optB88-vdW predicts that RbCdSbBr2Cl4 (C2, no. 5) (remark: doubtful) has a harmonic average of the effective mass of holes over crystal directions of 4.099 m0.
r²SCAN+D3(BJ)-ATM gives BeCd3Se2Te2 (Fmm2, no. 42) a harmonic average of the effective mass of holes over crystal directions of 0.293 m0, a highest phonon frequency at q = 0 for the cell used in the calculation of 430.9 cm-1 and a Be2SeTe–Cd2SeTe mixing energy (P-4m2 endmembers as reference) of 16.21 meV per atom.
r²SCAN gives Li4SnSiS6 (Cm, no. 8) (remark: doubtful) a harmonic average of the effective mass of holes over crystal directions of 1.545 m0.
AK13 gives KInSe2 (I-4m2) a harmonic average of the effective mass of holes over crystal directions of 1.442 m0.
r²SCAN predicts that Rb5LiSOTe (P4mm) (remark: doubtful) has a harmonic average of the effective mass of holes over crystal directions of 2.160 m0.
WC gives SrGeF6 (strontium hexafluorogermanate) (Fm-3m, no. 225) (remark: doubtful) a harmonic average of the effective mass of holes over crystal directions of 6.590 m0.
GGA-PBEsol predicts that hafnium platinum tin sulfide (HfPtSn2S8) (C2/m, no. 12) (remark: doubtful) has a harmonic average of the effective mass of holes over crystal directions of 0.924 m0.
r²SCAN predicts that lutetium scandium fluoride (Lu2ScF9) (R-3, no. 148) has a harmonic average of the effective mass of holes over crystal directions of 2.814 m0, a highest phonon frequency at q = 0 for the cell used in the calculation of 568.8 cm-1 and a LuF3–ScF3 mixing energy (P-3m1 endmembers as reference) of 3.878 meV per atom.
r²SCAN predicts that Sr2HfS4 (I4/mmm) has a harmonic average of the effective mass of holes over crystal directions of 0.797 m0.
GLLB-SC gives Zn3NCl2I (Pm) (remark: doubtful) a harmonic average of the effective mass of holes over crystal directions of 0.506 m0.
r²SCAN+D3(BJ) predicts that YTiBr2Cl4 (P1, no. 1) (remark: doubtful) has a harmonic average of the effective mass of holes over crystal directions of 6.249 m0.
GGA-PBEsol predicts that lutetium indium gallium nitride (Lu3InGaN5) (Imm2, no. 44) (remark: doubtful) has a harmonic average of the effective mass of holes over crystal directions of 0.398 m0.